transition-state theory on r²SCAN+rVV10 gives the etch step (*O)3Si(OCH3) + H2O(g) → (*O)3Si(OH) + CH3OH(g) (H2O replacing OCH3) on α-cristobalite SiO2(101) surface with 4.9 OCH3 groups per nm² (lateral cell size: 1.63 nm²) (remark: this method missed its lab check on barriers) a log10 of the reaction rate per free site in s⁻¹ from the gas phase at 1 Torr and 25 °C of -15.4, a log10 of the reaction rate per free site in s⁻¹ from the gas phase at 1 Torr and 250 °C of -8.1, a log10 of the reaction rate per free site in s⁻¹ from the gas phase at 1 Torr and 600 °C of -4.1, a base-10 logarithm of the first-order rate constant in s⁻¹ for reaction of the adsorbed reactant at 25 °C of -13.0, a base-10 logarithm of the first-order rate constant in s⁻¹ for reaction of the adsorbed reactant at 250 °C of -2.8 and a base-10 logarithm of the first-order rate constant in s⁻¹ for reaction of the adsorbed reactant at 600 °C of 2.6.